Calculated properties

compound  system  method  remark  result
uncoated beta-Ga2O3(010)  ordered monolayer of the carboxylic acid C11H5F17O2 (R-COOH → RCOO* + H*, R = 1H,1H,2H,2H-perfluorodecyl, H* on a surface anion)  rev-vdW-DF2  this kind of calculation missed its lab check  packing density with the lower energy per molecule (1.46 vs. 2.91) 1.46 molecules/nm²
clean (100) facet of TiC  ordered monolayer of the phosphonic acid C4H11O3P (R-PO(OH)2 → RPO3H* + ½ H2, R = butyl)  rev-vdW-DF2  this kind of calculation missed its lab check  optimal packing density among 3.06, 3.57 and 4.29 (lowest energy per molecule) 3.57 molecules/nm²
bare wurtzite ZnO(10-10)  ordered monolayer of the amine C4H11N (R-NH2 → RNH2*, R = butyl)  r2SCAN+rVV10 on rev-vdW-DF2 geometries  this kind of calculation missed its lab check  optimal packing density among 2.98, 3.98 and 4.47 (lowest energy per molecule) 2.98 molecules/nm²
unmodified cobalt (0001)  ordered monolayer of the phosphonic acid C12H27O3P (R-PO(OH)2 → RPO3H* + ½ H2, R = dodecyl)  rev-vdW-DF2  this kind of calculation missed its lab check  optimal packing density among 3.17, 3.81 and 4.76 (lowest energy per molecule) 4.76 molecules/nm²
unmodified tantalum (110)  ordered monolayer of the thiol C6HF5S (R-SH → RS* + ½ H2, R = pentafluorophenyl)  r2SCAN+rVV10 on rev-vdW-DF2 geometries  this kind of calculation missed its lab check; at one density or more, a packing with broken molecules is lower, so the layer may not last; at one density or more, a ring has leant over, and binds through its carbons  optimal packing density among 3.26, 3.72 and 4.35 (lowest energy per molecule) 3.26 molecules/nm²
hydroxylated (0001) surface of α-Al2O3 with a bridging OH coverage of 15.3 per nm²  ordered monolayer of the silanetriol C6H7F9O3Si (O-H* + R-Si(OH)3 → O-Si(OH)2R* + H2O, R = 1H,1H,2H,2H-perfluorohexyl)  r2SCAN+rVV10 on rev-vdW-DF2 geometries  this kind of calculation missed its lab check; the silanes aren't cross-linked  packing density with the lower energy per molecule (2.56 vs. 3.41) 3.41 molecules/nm²
adsorbate-free monoclinic ZrO2(-111) surface  ordered monolayer of the alcohol C8H18O (R-OH → RO* + H*, R = octyl, H* on a surface anion)  rev-vdW-DF2  this kind of calculation missed its lab check; at one density or more, protons moved, so the layer isn't quite the equation's product  packing density with the lower energy per molecule (2.25 vs. 4.51) 2.25 molecules/nm²
bare NiAl(110)  ordered monolayer of the thiol C6H5F9S (R-SH → RS* + ½ H2, R = 1H,1H,2H,2H-perfluorohexyl)  optB88-vdW on rev-vdW-DF2 geometries  this kind of calculation missed its lab check  optimal packing density among 2.47, 2.89 and 3.46 (lowest energy per molecule) 3.46 molecules/nm²
rutile GeO2, clean (110) surface  ordered monolayer of the alcohol C10H5F17O (R-OH → RO* + H*, R = 1H,1H,2H,2H-perfluorodecyl, H* on a surface anion)  BEEF-vdW on rev-vdW-DF2 geometries  this kind of calculation missed its lab check; sensitive to the slab's thickness; at one density or more, protons moved, so the layer isn't quite the equation's product  optimal packing density among 2.24, 2.8 and 3.74 (lowest energy per molecule) 2.80 molecules/nm²
clean (100) facet of MgO  ordered monolayer of the sulfonic acid C12H26O3S (R-SO3H → RSO3* + H*, R = dodecyl, H* on a surface anion)  optB88-vdW on rev-vdW-DF2 geometries  this kind of calculation missed its lab check  optimal packing density among 3.25, 3.79 and 4.55 (lowest energy per molecule) 4.55 molecules/nm²
unmodified ruthenium (0001)  ordered monolayer of the thiol C6H5F9S (R-SH → RS* + ½ H2, R = 1H,1H,2H,2H-perfluorohexyl)  rev-vdW-DF2  this kind of calculation missed its lab check  optimal packing density among 2.27, 2.65 and 3.17 (lowest energy per molecule) 2.65 molecules/nm²
bare tetragonal SrTiO3(001), TiO2-ended  ordered monolayer of the phosphonic acid C12H27O3P (R-PO(OH)2 → RPO3H* + H*, R = dodecyl, H* on a surface anion)  r2SCAN+rVV10 on rev-vdW-DF2 geometries  this kind of calculation missed its lab check; at one density or more, a proton has passed between the heads, so the equation gives their average form  optimal packing density among 2.2, 3.3 and 4.95 (lowest energy per molecule) 3.30 molecules/nm²